First-principles data

Compound, Case, Method, gap from the lowest to the next electron configuration found with the atoms 1.1 Å apart [eV], gap from the lowest to the next electron configuration found with the atoms 1.2 Å apart [eV], gap from the lowest to the next electron configuration found with the atoms 1.3 Å apart [eV], gap from the lowest to the next electron configuration found with the atoms 1.4 Å apart [eV], gap from the lowest to the next electron configuration found with the atoms 1.5 Å apart [eV], gap from the lowest to the next electron configuration found with the atoms 1.6 Å apart [eV]
isolated neutral Cl–Y atom pair, lowest of the calculated electronic states, scalar-relativistic r²SCAN, 0.14, 0.16, 0.17, 0.35, 0.52, 0.57